First-principles data

At the r2SCAN+rVV10, harmonic level, thallium bismuth ditelluride (space group R$\bar{3}$m) (element: Tl) shows a square root of the one-axis MSD of thallium atoms at 298 K calculated with the r²SCAN functional of 0.152 angstrom.